Simulation summary

formula, symmetry, system, method, E_vac − E_CBM [eV]
Bi1 In2 Sb1, -, "slab model of the (11-20) surface, roughly 7 Å in thickness, corresponding to a {110} face of the cubic parent", DFT-HSE06, 4.01
ordered InP0.6Sb0.4 (100) surface, "Imm2, No. 44", 6.5-Å-thick slab, DFT-r2SCAN, 4.41